[r2SCAN+rVV10] Cl11Pb5Tl [C2/m, #12]: mean Bader charge (Tl) = 0.80 e, mean Bader charge (Pb) = 1.33 e, mean Bader charge (Cl) = -0.68 e
[DFT-r2SCAN] CoIr5 [Cmmm, #65]: mean Bader charge (Co) = 0.60 e, mean Bader charge (Ir) = -0.12 e
[DFT-r2SCAN] BGd3O3S3 [P-1, #2]: mean Bader charge (Gd) = 2.05 e, mean Bader charge (B) = 2.40 e, mean Bader charge (O) = -1.55 e, mean Bader charge (S) = -1.30 e
[DFT-r2SCAN] La2Rh3CuSi4 [P-4m2]: mean Bader charge (La) = 1.57 e, mean Bader charge (Rh) = -1.24 e, mean Bader charge (Cu) = -0.22 e, mean Bader charge (Si) = 0.20 e
[DFT-r2SCAN] HfPd9Ta2 [I4/mmm, #139]: mean Bader charge (Hf) = 1.83 e, mean Bader charge (Ta) = 1.59 e, mean Bader charge (Pd) = -0.56 e
[DFT-r2SCAN] ZrTcSb [I4/mmm]: mean Bader charge (Zr) = 1.48 e, mean Bader charge (Tc) = -0.62 e, mean Bader charge (Sb) = -0.86 e
[DFT-r2SCAN] LiAc2PtO6 [P21/c]: mean Bader charge (Li) = 0.90 e, mean Bader charge (Pt) = 1.71 e, mean Bader charge (Ac) = 2.30 e, mean Bader charge (O) = -1.20 e
[DFT-r2SCAN] Zr3Mn4Ge4 [Immm]: mean Bader charge (Zr) = 1.45 e, mean Bader charge (Mn) = 0.23 e, mean Bader charge (Ge) = -1.31 e
[DFT-r2SCAN] AuBaCu5P2 [P4/mmm, #123]: mean Bader charge (Ba) = 1.36 e, mean Bader charge (Cu) = 0.23 e, mean Bader charge (Au) = -0.62 e, mean Bader charge (P) = -0.95 e
[DFT-r2SCAN] SrV2As2 [I4/mmm]: mean Bader charge (Sr) = 1.44 e, mean Bader charge (V) = 0.88 e, mean Bader charge (As) = -1.60 e
[DFT-r2SCAN] Ni5P4 (pentanickel tetraphosphide) [P63mc, #186]: mean Bader charge (Ni) = 0.18 e, mean Bader charge (P) = -0.23 e
[DFT-r2SCAN] Mn4ScTa [R3m, #160]: mean Bader charge (Sc) = 1.48 e, mean Bader charge (Ta) = 0.37 e, mean Bader charge (Mn) = -0.46 e
[r2SCAN+rVV10] RbAlThSe4 [P21/m]: mean Bader charge (Rb) = 0.83 e, mean Bader charge (Al) = 2.23 e, mean Bader charge (Th) = 2.27 e, mean Bader charge (Se) = -1.33 e
[DFT-r2SCAN] Fe2Si2Sr [Fddd, #70]: mean Bader charge (Sr) = 1.39 e, mean Bader charge (Fe) = -0.29 e, mean Bader charge (Si) = -0.41 e
[DFT-r2SCAN] MgGeF6 (magnesium hexafluorogermanate) [P312, #149]: mean Bader charge (Mg) = 1.81 e, mean Bader charge (Ge) = 2.83 e, mean Bader charge (F) = -0.77 e
[DFT-r2SCAN] TaNb5W6 [Immm]: mean Bader charge (Ta) = 0.63 e, mean Bader charge (Nb) = 0.69 e, mean Bader charge (W) = -0.68 e
[r2SCAN+rVV10] Ba5Te6Y [C2/m, #12]: mean Bader charge (Ba) = 1.35 e, mean Bader charge (Y) = 1.85 e, mean Bader charge (Te) = -1.44 e
[r2SCAN+rVV10] Cs5PtSb2 [R-3m]: mean Bader charge (Cs) = 0.66 e, mean Bader charge (Pt) = -1.05 e, mean Bader charge (Sb) = -1.13 e
[r2SCAN+U] F11FeHf2 [Ibam, #72]: mean Bader charge (Fe) = 2.21 e, mean Bader charge (Hf) = 2.94 e, mean Bader charge (F) = -0.74 e
[DFT-r2SCAN] Ca2NbO6Y [Pc, #7]: mean Bader charge (Ca) = 1.58 e, mean Bader charge (Y) = 2.23 e, mean Bader charge (Nb) = 2.86 e, mean Bader charge (O) = -1.38 e
[r2SCAN+rVV10] Cs3SbS4·H2O [P21/c, #14]: mean Bader charge (Cs) = 0.83 e, mean Bader charge (Sb) = 1.65 e, mean Bader charge (O) = -1.27 e, mean Bader charge (H) = 0.58 e, mean Bader charge (S) = -1.01 e
[DFT-r2SCAN] As2K2O8Th [P21/c, #14]: mean Bader charge (K) = 0.88 e, mean Bader charge (Th) = 2.89 e, mean Bader charge (As) = 2.80 e, mean Bader charge (O) = -1.28 e
[DFT-r2SCAN] Ga2NiRhY [I-4m2, #119]: mean Bader charge (Y) = 1.76 e, mean Bader charge (Ni) = -0.40 e, mean Bader charge (Rh) = -0.96 e, mean Bader charge (Ga) = -0.20 e
[r2SCAN+U+rVV10] Cs3Tl3VI8 [R-3m]: mean Bader charge (Cs) = 0.81 e, mean Bader charge (Tl) = 0.60 e, mean Bader charge (V) = 1.26 e, mean Bader charge (I) = -0.69 e
[DFT-r2SCAN] ScS (scandium monosulphide) [P63/mmc, #194]: mean Bader charge (Sc) = 1.58 e, mean Bader charge (S) = -1.58 e
[DFT-r2SCAN] GaIrZn2 [P63/mmc, #194]: mean Bader charge (Ir) = -1.39 e, mean Bader charge (Zn) = 0.42 e, mean Bader charge (Ga) = 0.55 e
[DFT-r2SCAN] Ge2Pt2Y [C2/m, #12]: mean Bader charge (Y) = 1.83 e, mean Bader charge (Pt) = -1.04 e, mean Bader charge (Ge) = 0.13 e
[DFT-r2SCAN] CoRhSc4 [C2/c, #15]: mean Bader charge (Sc) = 1.31 e, mean Bader charge (Co) = -2.29 e, mean Bader charge (Rh) = -2.96 e
[DFT-r2SCAN] BaInPdSi2 [I4mm, #107]: mean Bader charge (Ba) = 1.23 e, mean Bader charge (Pd) = -0.95 e, mean Bader charge (In) = 0.02 e, mean Bader charge (Si) = -0.15 e
[r2SCAN+rVV10] S4Sr2Th [Pbam, #55]: mean Bader charge (Sr) = 1.54 e, mean Bader charge (Th) = 2.39 e, mean Bader charge (S) = -1.37 e
[r2SCAN+rVV10] AlCs3Te3 [P21/c, #14]: mean Bader charge (Cs) = 0.76 e, mean Bader charge (Al) = 1.97 e, mean Bader charge (Te) = -1.42 e
[DFT-r2SCAN] AuC2SbY4 [P-6m2, #187]: mean Bader charge (Y) = 1.76 e, mean Bader charge (Au) = -1.23 e, mean Bader charge (C) = -2.29 e, mean Bader charge (Sb) = -1.20 e